First-principles data

Within r2SCAN, a F atom occupying an O lattice site (FO) in monoclinic HfO2 (P21/c, monoclinic) (q = -1, 3-fold coordinated O site, host O–Hf bond lengths 2.04–2.14 Å) (remark: such values missed their lab check) is found to have an initial-state O 1s BE shift vs. pristine bulk (one atom at 2.5 Å from the defect center, lower-valued of 2 distinct environments there) of 0.01 eV, an initial-state chemical shift of the oxygen 1s binding energy, referenced to the perfect lattice, for the atom with the higher value of 2 distinct kinds lying 2.5 Å from the centre of the defect of 0.07 eV, an initial-state O 1s BE shift vs. pristine bulk (one atom at 2.7 Å from the defect center, lower-valued of 2 distinct environments there) of -0.28 eV, an initial-state chemical shift of the oxygen 1s binding energy, referenced to the perfect lattice, for the atom with the higher value of 2 distinct kinds lying 2.7 Å from the centre of the defect of -0.04 eV, an initial-state O 1s BE shift vs. pristine bulk (one atom at 2.8 Å from the defect center, lower-valued of 2 distinct environments there) of -0.10 eV and an initial-state chemical shift of the oxygen 1s binding energy, referenced to the perfect lattice, for the atom with the higher value of 2 distinct kinds lying 2.8 Å from the centre of the defect of -0.03 eV.
An As atom occupying a Si lattice site paired with interstitial O (As_Si–O_i) in low quartz (O2Si) (net charge -1 e) was studied in r2SCAN (remark: such values missed their lab check), where its initial-state O 1s core-level shift ΔE_B with respect to the perfect crystal for the atom at 0.9 Å from the defect centre equals -1.73 eV, its initial-state O 1s core-level shift ΔE_B with respect to the perfect crystal for the atom at 1.8 Å from the defect centre equals -1.44 eV, its initial-state O 1s BE shift vs. pristine bulk (one atom at 2.0 Å from the defect center, lower-valued of 2 distinct environments there) equals -0.61 eV, its initial-state chemical shift of the oxygen 1s binding energy, referenced to the perfect lattice, for the atom with the higher value of 2 distinct kinds lying 2.0 Å from the centre of the defect equals -0.46 eV, its initial-state O 1s core-level shift ΔE_B with respect to the perfect crystal for the atom at 2.7 Å from the defect centre equals -0.91 eV and its initial-state O 1s core-level shift ΔE_B with respect to the perfect crystal for the atom at 3.0 Å from the defect centre equals -0.82 eV.
A N atom occupying an O lattice site paired with a Ta atom occupying a Sn lattice site (NO–TaSn) in rutile O2Sn (P42/mnm, tetragonal) (net charge 0 e) was studied in r2SCAN (remark: such values missed their lab check), where its initial-state O 1s core-level shift ΔE_B with respect to the perfect crystal for the atom at 2.1 Å from the defect centre equals 0.07 eV, its mean initial-state O 1s binding energy shift of 2 atoms at 2.3 Å from the defect centre, relative to the pristine crystal equals 0.10 eV, its initial-state O 1s core-level shift ΔE_B with respect to the perfect crystal for the atom at 2.4 Å from the defect centre equals 0.19 eV, its initial-state O 1s BE shift vs. pristine bulk (one atom at 3.1 Å from the defect center, lower-valued of 2 distinct environments there) equals -0.24 eV, its mean O 1s BE shift vs. defect-free bulk in the initial-state approximation (2 atoms 3.1 Å from the defect centre, higher-valued of 2 groups at this distance) equals -0.12 eV and its mean initial-state O 1s binding energy shift of 2 atoms at 3.2 Å from the defect centre, relative to the pristine crystal equals 0.03 eV.
Within r2SCAN, an Al atom occupying a Zr lattice site paired with a missing O atom (AlZr–VO) in monoclinic O2Zr (P21/c, monoclinic) (q = -1, 4-fold coordinated O site, host O–Zr bond lengths 2.15–2.27 Å) (remark: such values missed their lab check) is found to have an initial-state O 1s core-level shift ΔE_B with respect to the perfect crystal for the atom at 1.9 Å from the defect centre of -0.41 eV, an initial-state O 1s core-level shift ΔE_B with respect to the perfect crystal for the atom at 2.0 Å from the defect centre of -0.40 eV, a mean initial-state O 1s binding energy shift of 2 atoms at 2.2 Å from the defect centre, relative to the pristine crystal of -0.37 eV, an initial-state O 1s BE shift vs. pristine bulk (one atom at 3.0 Å from the defect center, lower-valued of 2 distinct environments there) of -0.37 eV, an initial-state chemical shift of the oxygen 1s binding energy, referenced to the perfect lattice, for the atom with the higher value of 2 distinct kinds lying 3.0 Å from the centre of the defect of -0.15 eV and an initial-state O 1s core-level shift ΔE_B with respect to the perfect crystal for the atom at 3.1 Å from the defect centre of -0.20 eV.
Within r2SCAN, a Mg atom occupying an Al lattice site paired with a H interstitial (Mg_Al–H_i) in α-Al2O3 (net charge 0 e) (remark: such values missed their lab check) is found to have an initial-state O 1s core-level shift ΔE_B with respect to the perfect crystal for the atom at 2.8 Å from the defect centre of -0.61 eV, an initial-state O 1s core-level shift ΔE_B with respect to the perfect crystal for the atom at 2.9 Å from the defect centre of 0.08 eV, an initial-state O 1s core-level shift ΔE_B with respect to the perfect crystal for the atom at 3.6 Å from the defect centre of 0.04 eV, an initial-state O 1s core-level shift ΔE_B with respect to the perfect crystal for the atom at 4.7 Å from the defect centre of 0.19 eV and an initial-state O 1s core-level shift ΔE_B with respect to the perfect crystal for the atom at 5.0 Å from the defect centre of -0.23 eV.
Within r2SCAN, a W atom occupying a Hf lattice site paired with interstitial O (W_Hf–O_i) in ordered Hf0.5Zr0.5O2 (Pc, monoclinic) (0 charge state, polar o-phase, Hf and Zr ordered on alternate (001) planes, O site with O–Hf = 2.04–2.13 Å (×2) and O–Zr = 2.17 Å (×1)) (remark: such values missed their lab check) is found to have an initial-state chemical shift of the oxygen 1s binding energy, referenced to the perfect lattice, for the atom with the higher value of 2 distinct kinds lying 3.0 Å from the centre of the defect of 0.19 eV, an initial-state O 1s core-level shift ΔE_B with respect to the perfect crystal for the atom at 3.1 Å from the defect centre of 0.02 eV, an initial-state O 1s core-level shift ΔE_B with respect to the perfect crystal for the atom at 3.2 Å from the defect centre of -0.80 eV, an initial-state O 1s core-level shift ΔE_B with respect to the perfect crystal for the atom at 3.4 Å from the defect centre of 0.29 eV and an initial-state O 1s core-level shift ΔE_B with respect to the perfect crystal for the atom at 3.6 Å from the defect centre of -0.10 eV.
Within r2SCAN, an Al atom occupying a Zn lattice site (AlZn) in indium gallium zinc oxide InGaZnO4 (P2/m, monoclinic) (+1 charge state, Ga and Zn arranged in ordered rows) (remark: such values missed their lab check) is found to have an O 1s BE(defective) − BE(pristine), initial state only, 3-atom mean for the lower-valued of 2 kinds of site at 1.8 Å from the defect centre of 0.38 eV, an initial-state chemical shift of the oxygen 1s binding energy, referenced to the perfect lattice, for the atom with the higher value of 2 distinct kinds lying 1.8 Å from the centre of the defect of 0.59 eV, an initial-state O 1s core-level shift ΔE_B with respect to the perfect crystal for the atom at 2.2 Å from the defect centre of 0.77 eV, a mean initial-state O 1s binding energy shift of 2 atoms at 3.9 Å from the defect centre, relative to the pristine crystal of 0.49 eV and an initial-state O 1s core-level shift ΔE_B with respect to the perfect crystal for the atom at 4.0 Å from the defect centre of 0.45 eV.
Within r2SCAN, an Al atom occupying a Zn lattice site paired with a missing Zn atom (AlZn–VZn) in wurtzite OZn (net charge -1 e) (remark: such values missed their lab check) is found to have an initial-state O 1s core-level shift ΔE_B with respect to the perfect crystal for the atom at 1.2 Å from the defect centre of -1.08 eV, a mean initial-state O 1s binding energy shift of 2 atoms at 2.4 Å from the defect centre, relative to the pristine crystal of 0.03 eV, an initial-state O 1s core-level shift ΔE_B with respect to the perfect crystal for the atom at 2.7 Å from the defect centre of -1.53 eV, an initial-state O 1s core-level shift ΔE_B with respect to the perfect crystal for the atom at 2.8 Å from the defect centre of -1.48 eV, an initial-state O 1s core-level shift ΔE_B with respect to the perfect crystal for the atom at 3.3 Å from the defect centre of 0.03 eV and an initial-state O 1s core-level shift ΔE_B with respect to the perfect crystal for the atom at 3.6 Å from the defect centre of -1.56 eV.